{"compound": "KAgTe", "space_group": "P6_3/mmc", "method": "DFT-LDA", "computed electronic band gap [eV]": 0.3}